| Compound | System | Functional | Remark | Result |
|---|---|---|---|---|
| bilayer WSe2 (bottom)/MoSSe (top, S-Mo-Se going up) with stacking sequence AbA BaB | site letters run upward, cations lowercase and anions uppercase, layers constrained to equal in-plane lattice constants | HSE06-D3(BJ) on r²SCAN+rVV10 geometries | not checked against measurements | out-of-plane potential difference (top minus bottom, in vacuum) 693.2 mV |
| a bilayer of α-In2Se3 (fourfold side up) on α-In2Se3 (fourfold side down) in AbBcA BaCcB stacking | at -1% biaxial strain, sites lettered from the bottom, anions in capitals | HSE06-D3(BJ) on r²SCAN+rVV10 geometries | not checked against measurements; a layer's own planes slip at some shifts, so it may keep its form only by symmetry | out-of-plane potential difference (top minus bottom, in vacuum) 13.5 mV |
| bilayer of H-WSTe (Te-W-S from the bottom) on MoSe2 in AbA AbA stacking | site letters run upward, cations lowercase and anions uppercase, layers constrained to equal in-plane lattice constants | HSE06-D3(BJ) on r²SCAN+rVV10 geometries | not checked against measurements | out-of-plane potential difference (top minus bottom, in vacuum) -1446.1 mV |
| 4-layer stack of BN in Ab Ca Bc Cb stacking | anion positions in capital letters, lowest atomic plane first | HSE06-D3(BJ) on r²SCAN+rVV10 geometries | not checked against measurements | out-of-plane potential difference (top minus bottom, in vacuum) -230.7 mV; out-of-plane polarization P_2D (positive upward) -2.043 pC/m |
| 3-layer MoS2 slab in the AbA-CaC-AcA stacking configuration | anion positions in capital letters, lowest atomic plane first | HSE06-D3(BJ) on r²SCAN+rVV10 geometries | not checked against measurements | out-of-plane potential difference (top minus bottom, in vacuum) 50.8 mV; out-of-plane polarization P_2D (positive upward) 0.450 pC/m |